First-principles data

compound	symmetry	functional	result
Bi2LaMg2	Cmcm	r²SCAN+rVV10	unscreened plasma energy of free electrons 4.19 eV; least unscreened plasma energy over polarisations 1.24 eV; lowest plasmon 12.30 eV; sunlight absorbed by an opaque piece 43 %; daylight through a 10 nm film 19 %; width of hyperbolic range 0.62 eV
ScRh2Ge	P4/mmm	r²SCAN	unscreened plasma energy of free electrons 4.53 eV; least unscreened plasma energy over polarisations 3.10 eV; lowest plasmon 15.63 eV; sunlight absorbed by an opaque piece 46 %; daylight through a 10 nm film 22 %; width of hyperbolic range 0.00 eV
Rh3Ti2Zn2	C2/m	r²SCAN	unscreened plasma energy of free electrons 3.72 eV; least unscreened plasma energy over polarisations 3.43 eV; lowest plasmon 12.17 eV; sunlight absorbed by an opaque piece 46 %; daylight through a 10 nm film 20 %; width of hyperbolic range 0.00 eV
CaCoC	P21/c	r²SCAN	unscreened plasma energy of free electrons 1.63 eV; least unscreened plasma energy over polarisations 0.55 eV; lowest plasmon 11.46 eV; sunlight absorbed by an opaque piece 53 %; daylight through a 10 nm film 33 %; width of hyperbolic range 0.00 eV
LaP3Sc2	P-3m1	r²SCAN	unscreened plasma energy of free electrons 2.01 eV; lowest plasmon 16.00 eV; sunlight absorbed by an opaque piece 60 %; daylight through a 10 nm film 36 %; width of hyperbolic range 0.00 eV; mean interband ε2 from 800 to 2500 nm 9.2
AlCr4V	F-43m	r²SCAN	unscreened plasma energy of free electrons 4.06 eV; lowest plasmon 20.71 eV; plasmonic quality −ε1/ε2 at 633 nm 0.03; sunlight absorbed by an opaque piece 34 %; daylight through a 10 nm film 9 %; mean interband ε2 from 800 to 2500 nm 53
VNi3Al2	P4/mmm	r²SCAN	unscreened plasma energy of free electrons 3.98 eV; least unscreened plasma energy over polarisations 3.30 eV; lowest plasmon 17.78 eV; sunlight absorbed by an opaque piece 44 %; daylight through a 10 nm film 28 %; width of hyperbolic range 0.00 eV
MnV8	I4/mmm	r²SCAN	unscreened plasma energy of free electrons 5.86 eV; least unscreened plasma energy over polarisations 5.31 eV; lowest plasmon 10.56 eV; sunlight absorbed by an opaque piece 37 %; daylight through a 10 nm film 17 %; width of hyperbolic range 0.00 eV
Ca3Ag2Au	P4/mmm	r²SCAN	unscreened plasma energy of free electrons 6.14 eV; lowest plasmon 10.33 eV; plasmonic quality −ε1/ε2 at 633 nm 0.98; sunlight absorbed by an opaque piece 29 %; daylight through a 10 nm film 51 %; width of hyperbolic range 0.00 eV
Ge2Pd2Y	I4/mmm	r²SCAN	unscreened plasma energy of free electrons 5.49 eV; least unscreened plasma energy over polarisations 4.63 eV; lowest plasmon 14.74 eV; plasmonic quality −ε1/ε2 at 633 nm 0.40; sunlight absorbed by an opaque piece 41 %; daylight through a 10 nm film 45 %
Tb2Mg	I4/mmm	r²SCAN	unscreened plasma energy of free electrons 2.88 eV; least unscreened plasma energy over polarisations 2.55 eV; lowest plasmon 12.01 eV; sunlight absorbed by an opaque piece 41 %; daylight through a 10 nm film 22 %; width of hyperbolic range 0.00 eV
PtY4Zn3	P4/mmm	r²SCAN	unscreened plasma energy of free electrons 3.85 eV; least unscreened plasma energy over polarisations 3.02 eV; lowest plasmon 12.38 eV; plasmonic quality −ε1/ε2 at 633 nm 0.10; sunlight absorbed by an opaque piece 45 %; daylight through a 10 nm film 33 %